With HSE06 on r2SCAN geometries, we obtain for an O atom (neighbours Zn at 2.01 Å (which has 4 O), Zn at 2.03 Å (4 O), Zn at 2.03 Å (4 O), Zn at 2.04 Å (4 O); 1.97 Å from the defect) at an O vacancy (charge +1; the missing O was bonded to 4 Zn; nearest metals Zn at 1.8 Å, Zn at 1.9 Å, Zn at 2.0 Å, Zn at 3.0 Å and Zn at 3.3 Å) in amorphous In-Ga-Zn oxide (In:Ga:Zn = 1:1:4) (remark: not checked against measurements; a learned potential made the glass; it may ionize in a larger cell; this form is never the stable one in HSE06) an isotropic ¹⁷O hyperfine coupling of -58.7 MHz, a principal ¹⁷O hyperfine value (smallest in size) of -54.4 MHz, a principal ¹⁷O hyperfine value (middle in size) of -54.4 MHz and a principal ¹⁷O hyperfine value (largest in size) of -67.2 MHz.
Calculations on an O atom (neighbours Zn at 2.03 Å (which has 5 O), In at 2.13 Å (5 O), In at 2.17 Å (5 O), In at 2.19 Å (4 O); 2.76 Å from the defect) at an O vacancy (charge +1; the missing O was bonded to 3 In and 1 Ga; nearest metals In at 1.9 Å, In at 2.3 Å, In at 2.5 Å, Ga at 2.8 Å and In at 3.8 Å) in non-crystalline In–Ga–Zn oxide with [In]:[Ga]:[Zn] = 3:2:1 with r2SCAN (remark: not checked against measurements; a learned potential made the glass; it may ionize in a larger cell; this form is never the stable one in HSE06) yield an isotropic ¹⁷O hyperfine coupling of -107 MHz, a principal ¹⁷O hyperfine value (smallest in size) of -93.0 MHz, a principal ¹⁷O hyperfine value (middle in size) of -94.0 MHz and a principal ¹⁷O hyperfine value (largest in size) of -133 MHz.
Calculations on an O atom (neighbours Ga at 1.84 Å (which has 4 O), Zn at 1.96 Å (4 O), In at 2.15 Å (4 O); 2.68 Å from the defect) at an O vacancy (charge +1; the missing O was bonded to 2 In and 1 Ga; nearest metals In at 1.1 Å, In at 2.4 Å, Ga at 2.9 Å, Ga at 3.3 Å and Zn at 3.7 Å) in amorphous InGaZnO₄ generated with a cooling rate of 270 K/ps with HSE06 on r2SCAN geometries (remark: not checked against measurements; a learned potential made the glass; the structure isn't a minimum in HSE06; this form is never the stable one in HSE06) yield an isotropic ¹⁷O hyperfine coupling of -81.0 MHz, a principal ¹⁷O hyperfine value (smallest in size) of -68.0 MHz, a principal ¹⁷O hyperfine value (middle in size) of -69.0 MHz and a principal ¹⁷O hyperfine value (largest in size) of -106 MHz.
Calculations on an O atom (neighbours Zn at 1.97 Å (which has 4 O), Zn at 2.07 Å (5 O), In at 2.17 Å (6 O), In at 2.24 Å (6 O); H at 2.12 Å; 2.12 Å from the defect) at interstitial H (charge 0; as H on metal; nearest metals Zn at 1.7 Å, Zn at 2.1 Å, Zn at 2.8 Å, Zn at 3.0 Å and Zn at 3.1 Å) in amorphous In-Zn oxide (In:Zn = 1:3) with LAK on r2SCAN geometries (remark: a learned potential made the glass; the structure isn't a minimum in HSE06; this form is never the stable one in HSE06) yield an isotropic ¹⁷O hyperfine coupling of -64.0 MHz, a principal ¹⁷O hyperfine value (smallest in size) of -44.0 MHz, a principal ¹⁷O hyperfine value (middle in size) of -44.0 MHz and a principal ¹⁷O hyperfine value (largest in size) of -104 MHz.
With HSE06 on r2SCAN geometries, we obtain for an O atom (neighbours Zn at 1.93 Å (which has 4 O), In at 2.09 Å (5 O), In at 2.13 Å (4 O), Zn at 2.35 Å (5 O); 3.63 Å from the defect) at an O vacancy holding one H (charge 0; as H on metal; the missing O was bonded to 2 In and 1 Zn; nearest metals In at 2.3 Å, Zn at 2.5 Å, Zn at 2.6 Å, In at 2.7 Å and In at 2.8 Å) in amorphous In-Zn-O with In:Zn = 1:5 (remark: not checked against measurements; a learned potential made the glass; the structure isn't a minimum in HSE06; this form is never the stable one in HSE06) an isotropic ¹⁷O hyperfine coupling of -43.4 MHz, a principal ¹⁷O hyperfine value (smallest in size) of -33.1 MHz, a principal ¹⁷O hyperfine value (middle in size) of -33.3 MHz and a principal ¹⁷O hyperfine value (largest in size) of -63.8 MHz.
With r2SCAN, we obtain for an O atom (neighbours Zn at 1.95 Å (which has 4 O), Zn at 1.97 Å (4 O), Zn at 1.99 Å (3 O), Zn at 2.04 Å (4 O); 3.16 Å from the defect) at an O vacancy (charge +1; the missing O was bonded to 1 Ga and 2 Zn; nearest metals Zn at 1.7 Å, Zn at 1.8 Å, Ga at 2.5 Å, Zn at 2.7 Å and Zn at 2.8 Å) in amorphous Ga-Zn-O with Ga:Zn = 1:5 (remark: not checked against measurements; a learned potential made the glass; this form is never the stable one in HSE06) an isotropic ¹⁷O hyperfine coupling of -32.6 MHz, a principal ¹⁷O hyperfine value (smallest in size) of -22.7 MHz, a principal ¹⁷O hyperfine value (middle in size) of -22.8 MHz and a principal ¹⁷O hyperfine value (largest in size) of -52.2 MHz.
Calculations on an O atom (neighbours Ga at 1.88 Å (which has 4 O), In at 2.05 Å (5 O), In at 2.18 Å (4 O); 2.8 Å from the defect) at an O vacancy (charge +1; the missing O was bonded to 3 In and 1 Zn; nearest metals Zn at 1.9 Å, In at 2.1 Å, In at 2.4 Å, In at 2.7 Å and Zn at 3.6 Å) in non-crystalline In–Ga–Zn oxide with [In]:[Ga]:[Zn] = 1:1:2 with HSE06 on r2SCAN geometries (remark: not checked against measurements; a learned potential made the glass; it may ionize in a larger cell; this form is never the stable one in HSE06) yield an isotropic ¹⁷O hyperfine coupling of -134 MHz, a principal ¹⁷O hyperfine value (smallest in size) of -124 MHz, a principal ¹⁷O hyperfine value (middle in size) of -124 MHz and a principal ¹⁷O hyperfine value (largest in size) of -156 MHz.
Calculations on an O atom (neighbours In at 2.08 Å (which has 5 O), In at 2.16 Å (5 O), In at 2.17 Å (7 O), In at 2.38 Å (7 O); 2.75 Å from the defect) at an O vacancy (charge +1; the missing O was bonded to 4 In; nearest metals In at 1.9 Å, In at 2.1 Å, In at 2.3 Å, In at 2.5 Å and Ga at 3.4 Å) in amorphous In-Ga oxide (In:Ga = 2:1) with HSE06 on r2SCAN geometries (remark: not checked against measurements; a learned potential made the glass; it may ionize in a larger cell; this form is never the stable one in HSE06) yield an isotropic ¹⁷O hyperfine coupling of -38.5 MHz, a principal ¹⁷O hyperfine value (smallest in size) of -31.6 MHz, a principal ¹⁷O hyperfine value (middle in size) of -31.8 MHz and a principal ¹⁷O hyperfine value (largest in size) of -52.2 MHz.
With LAK on r2SCAN geometries, we obtain for an O atom (neighbours Ga at 1.82 Å (which has 3 O), Zn at 1.88 Å (4 O), Zn at 2.06 Å (4 O); 3.15 Å from the defect) at an O vacancy (charge +1; the missing O was bonded to 1 In, 2 Ga and 1 Zn; nearest metals Ga at 1.9 Å, Zn at 2.0 Å, In at 2.3 Å, Ga at 2.5 Å and Ga at 3.1 Å) in amorphous In-Ga-Zn oxide (In:Ga:Zn = 1:2:1) (remark: not checked against measurements; a learned potential made the glass; this form is never the stable one in HSE06) an isotropic ¹⁷O hyperfine coupling of -29.4 MHz, a principal ¹⁷O hyperfine value (smallest in size) of -17.7 MHz, a principal ¹⁷O hyperfine value (middle in size) of -18.0 MHz and a principal ¹⁷O hyperfine value (largest in size) of -52.5 MHz.
With r2SCAN, we obtain for an O atom (neighbours Ga at 1.86 Å (which has 4 O), Ga at 1.93 Å (4 O), Zn at 2.11 Å (4 O); 2.71 Å from the defect) at an O vacancy (charge +1; the missing O was bonded to 3 Ga; nearest metals Ga at 1.9 Å, Ga at 2.1 Å, Ga at 2.2 Å, Zn at 2.9 Å and Ga at 3.0 Å) in amorphous Ga-Zn-O with Ga:Zn = 5:1 (remark: not checked against measurements; a learned potential made the glass; it may ionize in a larger cell; this form is never the stable one in HSE06) an isotropic ¹⁷O hyperfine coupling of -138 MHz, a principal ¹⁷O hyperfine value (smallest in size) of -130 MHz, a principal ¹⁷O hyperfine value (middle in size) of -130 MHz and a principal ¹⁷O hyperfine value (largest in size) of -156 MHz.
With LAK on r2SCAN geometries, we obtain for an O atom (neighbours Ga at 1.80 Å (which has 4 O), Zn at 1.86 Å (3 O), Zn at 1.91 Å (4 O); 2.9 Å from the defect) at interstitial H (charge 0; as H on metal; nearest metals Zn at 1.7 Å, Zn at 2.8 Å, Ga at 3.2 Å, Ga at 3.3 Å and Ga at 3.4 Å) in amorphous Ga-Zn-O with Ga:Zn = 2:1 (remark: a learned potential made the glass; this form is never the stable one in HSE06) an isotropic ¹⁷O hyperfine coupling of -9.4 MHz, a principal ¹⁷O hyperfine value (smallest in size) of 0.1 MHz, a principal ¹⁷O hyperfine value (middle in size) of -0.5 MHz and a principal ¹⁷O hyperfine value (largest in size) of -27.8 MHz.
Calculations on an O atom (neighbours Ga at 1.82 Å (which has 3 O), Ga at 1.86 Å (4 O), Zn at 1.90 Å (4 O); 3.04 Å from the defect) at an O vacancy (charge +1; the missing O was bonded to 2 Ga and 1 Zn; nearest metals Ga at 1.9 Å, Ga at 1.9 Å, Zn at 2.8 Å, Ga at 3.2 Å and Ga at 3.3 Å) in non-crystalline In–Ga–Zn oxide with [In]:[Ga]:[Zn] = 1:3:2 with r2SCAN (remark: not checked against measurements; a learned potential made the glass; this form is never the stable one in HSE06) yield an isotropic ¹⁷O hyperfine coupling of -28.3 MHz, a principal ¹⁷O hyperfine value (smallest in size) of -15.8 MHz, a principal ¹⁷O hyperfine value (middle in size) of -16.1 MHz and a principal ¹⁷O hyperfine value (largest in size) of -53.1 MHz.